Simulation summary

With ωB97X-D3(BJ), we obtain for gaseous NBr (name: nitrogen monobromide) a N–Br distance of 1.769 angstrom.
With PBE0-D3(BJ), we obtain for gaseous NBr3 an interatomic distance between the central nitrogen atom and the bromine atom of the ligand of 1.905 angstrom, an IAO partial charge of the central N atom of -0.42 e and a Bader charge of the central N atom of -0.51 e.